Simulation summary

Crystal & Space group & System & Theory & Remark & ω$_{max}$(Γ) [cm^-1] \\
\hline
AuCuO & Cmcm & - & MACE-MPA-0 (machine-learned potential) & doubtful: it relaxed to a cell whose proportions differ from the given one's by over 8%; without LO-TO splitting & 525 \\
monoclinic AuCoS$_{2}$ & #15 & - & MACE-MPA-0 (machine-learned potential) & without LO-TO splitting & 341 \\
InAl4P4N & Imm2 & - & GGA-PBEsol & without LO-TO splitting & 502 \\
triclinic C$_{5}$H$_{3}$ClN$_{2}$O$_{2}$ & #1 & at 8 GPa & r2SCAN+D3(BJ) & without LO-TO splitting & 3290 \\
B2NP & - & sheet, on the lattice of B2NAs & GGA-PBEsol & without LO-TO splitting & 1152 \\
Cr3Te4 & R-3 & - & PET-OMat-S (machine-learned potential) & without LO-TO splitting & 293 \\
rhombohedral NiAg$_{2}$Cu$_{4}$ & #160 & - & EAM (force field) & without LO-TO splitting & 261 \\
orthorhombic Pt$_{5}$Ru & #65 & - & GGA-PBEsol & without LO-TO splitting & 202 \\
orthorhombic HfNAt & #59 & - & rev-vdW-DF2 & without LO-TO splitting & 650 \\
trigonal ZrMoCN & #156 & - & PET-OMat-S (machine-learned potential) & without LO-TO splitting & 708 \\
rhombohedral Ta$_{7}$Au$_{6}$ & #166 & - & PET-OMAD-S (machine-learned potential) & without LO-TO splitting & 266 \\
tetragonal Nb$_{5}$WCo$_{4}$ & #123 & - & HSE & without LO-TO splitting & 253 \\